Crystal, System, Theory, Position of filled surface states above the valence band edge [eV], Scalar surface stress ½ Tr f (positive if tensile) [N/m]
maricite-type VMgAgO4, "(101) face, terminated by O (out of Ag2VO), with 2 O, Ag2V (out of Ag2VO) and V beneath", DFT-r2SCAN, 0.21, 0.9